Calculated properties

When RbSnS4 [P21/c] is calculated with r2SCAN+rVV10, the hole mass (along b) is 1.0 m_e, the hole mass (at 21° from the normal to the bc plane) is 1.1 m_e and the hole mass (at 5° from [10−1]) is 5.0 m_e.
We ran r2SCAN+U+rVV10 on MnInBr2F [P4/mmm, #123] and found that its hole mass (in the ab plane) is 0.36 m_e and its hole mass (along c) is 0.43 m_e.
When KPdPaTe3 [Cmcm, #63] is calculated with r2SCAN+rVV10, the hole mass (along a) is 0.55 m_e and the hole mass (along c) is 2.5 m_e.
We ran r2SCAN+rVV10 on Rb2HgCdBr6 [C2/m, #12] and found that its hole mass (at 16° from the normal to the bc plane) is 0.76 m_e and its hole mass (across that direction) is 1.1 m_e.
When KS3 [P21/c, #14] is calculated with r2SCAN+rVV10, the hole mass (at 12° from [10−1]) is 1.1 m_e, the hole mass (along b) is 4.1 m_e and the hole mass (at 22° from [101]) is 4.2 m_e.
When Ca3AlTi2Si3O14F [P-1, #2] is calculated with r²SCAN, the hole mass (at 6° from [110]) is 5.5 m_e, the hole mass (at 15° from [1−10]) is 7.3 m_e and the hole mass (at 13° from the normal to the ab plane) is 17 m_e.
We ran r²SCAN on Rb2(PF6)F2 [C2/m, #12] and found that its hole mass (along c) is 39 m_e.
When WNBr3 [P-1, #2] is calculated with r2SCAN+rVV10, the hole mass (at 13° from b) is 2.2 m_e, the hole mass (at 22° from [011]) is 7.6 m_e and the hole mass (at 10° from the normal to the bc plane) is 12 m_e.
We ran r2SCAN+U+rVV10 on NaTl3Mn2Cl8 [P-3m1] and found that its hole mass (in the ab plane) is 2.9 m_e and its hole mass (along c) is 9.6 m_e.
We ran r2SCAN+rVV10 on LiTlSn2Br6 [R3, #146] and found that its hole mass (in the ab plane) is 0.45 m_e and its hole mass (along c) is 0.43 m_e.
When Rb3PuSb2Te6 [C2/m, #12] is calculated with r2SCAN+rVV10, the hole mass (along a) is 1.4 m_e and the hole mass (along b) is 39 m_e.
We ran r²SCAN on RbPmMo2O8 [P-3m1, #164] and found that its hole mass (in the ab plane) is 4.2 m_e and its hole mass (along c) is 5.9 m_e.